First-principles data

We ran DFT-PBEsol on Na3Li3CdBr8 (C2/m) and found that its shortest Li–X distance (X in the first shell) is 2.750 Å and its largest Li–ligand distance in the first coordination shell is 2.852 Å.

When tetragonal NaLiI6O16 (P-4, tetragonal) is calculated with DFT-PBE (remark: doubtful: the cell's symmetry or starting geometry may have kept it from a lower structure), the shortest Li–X distance (X in the first shell) is 2.282 Å and the largest Li–ligand distance in the first coordination shell is 2.282 Å.

When rhombohedral Li3Al2 (R-3m, rhombohedral) ((0001) biaxial strain, ε_∥ = +3%, ε_⊥ = 0) is calculated with DFT-PBEsol (remark: doubtful), the shortest Li–X distance (X in the first shell) is 2.746 Å.

We ran DFT-PBE on Li2SrHfGe2 (P-62m) (-1.2% uniaxial strain along [11-20]) (remark: doubtful: the cell may not be fully relaxed) and found that its shortest Li–X distance (X in the first shell) is 2.628 Å.

When rhombohedral Li6SbBi (R-3m, rhombohedral) (biaxially strained by -0.5% in the (0001) plane) is calculated with DFT-r2SCAN (remark: doubtful), the shortest Li–X distance (X in the first shell) is 2.824 Å.

When monoclinic Li6NbAsO8 (P2, monoclinic) is calculated with DFT-PBEsol, the shortest Li–X distance (X in the first shell) is 1.977 Å and the largest Li–ligand distance in the first coordination shell is 2.517 Å.

When monoclinic NaLi2Sc3N3Cl3 (Cm, monoclinic) is calculated with DFT-PBEsol, the shortest Li–X distance (X in the first shell) is 2.229 Å and the largest Li–ligand distance in the first coordination shell is 2.245 Å.

We ran DFT-PBEsol on orthorhombic LiC (Immm, orthorhombic) ((001) biaxial strain, ε_∥ = +4.5%, ε_⊥ = 0) (remark: doubtful) and found that its shortest Li–X distance (X in the first shell) is 2.283 Å and its largest Li–ligand distance in the first coordination shell is 2.552 Å.

When Li2RhAl (F-43m) (+3.6% uniaxial strain along [110], other dimensions held) is calculated with DFT-r2SCAN (remark: doubtful), the shortest Li–X distance (X in the first shell) is 2.563 Å.

We ran DFT-PBEsol on LiAgSe (P21) and found that its shortest Li–X distance (X in the first shell) is 2.595 Å and its largest Li–ligand distance in the first coordination shell is 3.363 Å.

When monoclinic LiCo3O6 (C2/m, monoclinic) is calculated with DFT-PBEsol, the shortest Li–X distance (X in the first shell) is 2.135 Å and the largest Li–ligand distance in the first coordination shell is 2.175 Å.